Calculated properties

Calculations on gaseous Ru(vtms)(CO)3 (name: tricarbonyl(vinyltrimethylsilane)ruthenium) with ωB97M-V//ωB97X-D3(BJ) yield a contribution of ruthenium 4d atomic orbitals to the molecular orbital holding the excess electron in the rearranged anion of 42 %, a contribution of carbon 2p atomic orbitals to the molecular orbital holding the excess electron in the rearranged anion of 23 %, a contribution of carbon 2s atomic orbitals to the molecular orbital holding the excess electron in the rearranged anion of 13 %, a contribution of oxygen 2p atomic orbitals to the molecular orbital holding the excess electron in the rearranged anion of 9 %, a share of the molecular orbital holding the rearranged anion's excess electron that falls outside the free atoms' occupied shells of 9 % and an excess-electron orbital RMS radius, rearranged anion of 1.9 Å.